DFT results

NiGaF₆(10-10) (space group R-3, no. 148), d_slab = 7.1 Å; BEEF-vdW; electron affinity: 9.04 eV
Ti₆CoIn₂ (space group P-62m, no. 189), Pb atom occupying an In lattice site (Pb_In), 1 out of 6; DFT-r2SCAN; lattice constant a: 7.588 Å; lattice constant c: 3.178 Å; mean distance from the doped site to its 11 nearest neighbours: 2.973 Å; change in volume per atom: 0.427 %
CuBSe₂ (space group C2/m, no. 12), P atom occupying a Se lattice site (P_Se) (3-fold site), 1 out of 16; DFT-PBEsol; substitution energy: 0.74 eV
Zn₂SnGeAs₄ (space group I-4, no. 82), Pb atom occupying a Sn lattice site (Pb_Sn), 1 out of 5; DFT-PBEsol; substitution energy: 0.68 eV
BaSrPtGe(11-20) (space group R3m, no. 160), d_slab = 8.8 Å; r2SCAN+SOC (remark: doubtful: it includes the strain energy of another functional's geometry); surface energy: 0.61 J/m2
MgZnSe₂ (space group Cm, no. 8), neutral Zn vacancy defect (Vac_Zn) (site 1 of 3), calculated in a cell of 24 atoms; DFT-r2SCAN; mean outward shift of the defect site's first shell of neighbours: 0.064 Å; largest shift of a host atom: 0.238 Å
SrCa3MgIn3 (space group R3m); DFT-r2SCAN; transverse speed of sound in a polycrystal: 2.294 km/s; elastic Debye temperature: 243.7 K
Ti₃Rh₂NiGaAl₂ (space group Amm2, no. 38), neutral Rh vacancy defect (Vac_Rh), 27 atoms per supercell, pure elements as reference; r2SCAN+rVV10; formation energy: 3.48 eV